DFT results

| Compound | Case | Method | Remark | Result |
|---|---|---|---|---|
| amorphous ternary oxide containing gallium and zinc in a mole ratio of 1 to 1 | O atom (bonded to 2 Ga and 1 Zn; 3.04 Å from the defect) at an O vacancy (charge 0; the missing O was bonded to 1 Ga and 2 Zn; nearest metals Ga at 1.5 Å, Zn at 1.6 Å, Zn at 1.8 Å, Zn at 2.9 Å and Zn at 3.8 Å) | r2SCAN meta-GGA | not checked against measurements; a learned potential made the glass; with the core hole its sign may differ | initial-state chemical shift of the O 1s binding energy from its mean in the defect-free film -0.24 eV; O 1s binding energy shift without final-state effects, relative to the same atom in the absence of the defect -0.19 eV |
| amorphous ternary oxide containing indium and gallium in a mole ratio of 1 to 2 | O atom (bonded to 3 Ga; 2.85 Å from the defect) at an O vacancy holding one H (charge -1; as H on metal; the missing O was bonded to 2 In and 1 Ga; nearest metals In at 1.9 Å, In at 1.9 Å, Ga at 1.9 Å, In at 3.3 Å and Ga at 3.5 Å) | r2SCAN meta-GGA | not checked against measurements; a learned potential made the glass; metals trap two of the electrons, and in HSE06 such forms are almost never as stable as charge +1; without the cell's charged background, about 0.2 eV higher per unit of positive charge; with the core hole its sign may differ | initial-state chemical shift of the O 1s binding energy from its mean in the defect-free film -0.04 eV; O 1s binding energy shift without final-state effects, relative to the same atom in the absence of the defect 0.12 eV |
| amorphous ternary oxide containing indium and zinc in a mole ratio of 1 to 5 | O atom (bonded to 2 In and 3 Zn; 2.96 Å from the defect) at an O vacancy (charge 0; the missing O was bonded to 4 Zn; nearest metals Zn at 1.7 Å, Zn at 1.7 Å, Zn at 1.8 Å, Zn at 2.4 Å and Zn at 3.2 Å) | r2SCAN meta-GGA | not checked against measurements; a learned potential made the glass; with the core hole its sign may differ | initial-state chemical shift of the O 1s binding energy from its mean in the defect-free film -0.06 eV; O 1s binding energy shift without final-state effects, relative to the same atom in the absence of the defect -0.10 eV |
| amorphous In-Zn oxide (In:Zn = 1:2) | O atom (bonded to 1 In and 2 Zn; to 2 In and 2 Zn without the defect; 2.23 Å from the defect) at an O vacancy (charge 0; the missing O was bonded to 2 In and 2 Zn; nearest metals Zn at 2.1 Å, Zn at 2.2 Å, In at 2.3 Å, In at 2.6 Å and Zn at 3.3 Å) | r2SCAN meta-GGA | not checked against measurements; a learned potential made the glass; with the core hole its sign may differ | initial-state chemical shift of the O 1s binding energy from its mean in the defect-free film -0.27 eV; O 1s binding energy shift without final-state effects, relative to the same atom in the absence of the defect -0.08 eV |
| amorphous ternary oxide containing gallium and zinc in a mole ratio of 1 to 2 | O atom (bonded to 2 Ga and 2 Zn; 2.58 Å from the defect) at interstitial H (charge -1; as H on metal; nearest metals Zn at 1.6 Å, Zn at 1.7 Å, Ga at 2.7 Å, Zn at 3.0 Å and Ga at 3.5 Å) | r2SCAN meta-GGA | not checked against measurements; a learned potential made the glass; usually not the lowest form at this charge; includes a lasting rearrangement of the glass; without the cell's charged background, about 0.2 eV higher per unit of positive charge; with the core hole its sign may differ | initial-state chemical shift of the O 1s binding energy from its mean in the defect-free film 0.71 eV; O 1s binding energy shift without final-state effects, relative to the same atom in the absence of the defect -0.03 eV |
| amorphous ternary oxide containing gallium and zinc in a mole ratio of 5 to 1 | O atom (bonded to 2 Ga and 1 Zn; 3.34 Å from the defect) at interstitial H (charge -1; as a hydroxyl; nearest metals Ga at 2.4 Å, Ga at 2.6 Å, Zn at 2.6 Å, Ga at 2.7 Å and Zn at 2.9 Å) | r2SCAN meta-GGA | not checked against measurements; a learned potential made the glass; metals trap two of the electrons; includes a lasting rearrangement of the glass; without the cell's charged background, about 0.2 eV higher per unit of positive charge; with the core hole its sign may differ | initial-state chemical shift of the O 1s binding energy from its mean in the defect-free film 0.22 eV; O 1s binding energy shift without final-state effects, relative to the same atom in the absence of the defect 0.19 eV |
| amorphous In-Ga-Zn oxide (In:Ga:Zn = 2:3:1) | O atom (neighbours Ga at 1.85 Å (which has 5 O), Ga at 1.87 Å (5 O), In at 2.21 Å (5 O)), defect-free, quenched sample 8 | r2SCAN meta-GGA | not checked against measurements; a learned potential made the glass | initial-state chemical shift of the O 1s binding energy from its mean in the defect-free film -0.10 eV |
| amorphous In-Ga-Zn-O (In:Ga:Zn = 5:1:6) | O atom (bonded to 1 In, 1 Ga and 2 Zn; 3.65 Å from the defect) at interstitial H (charge +1; as a hydroxyl; nearest metals Zn at 2.4 Å, In at 2.5 Å, In at 2.6 Å, In at 2.7 Å and In at 3.0 Å) | r2SCAN meta-GGA | not checked against measurements; a learned potential made the glass; the structure isn't a minimum in HSE06; without the cell's charged background, about 0.2 eV higher per unit of positive charge; with the core hole its sign may differ | initial-state chemical shift of the O 1s binding energy from its mean in the defect-free film 0.05 eV; O 1s binding energy shift without final-state effects, relative to the same atom in the absence of the defect 0.21 eV |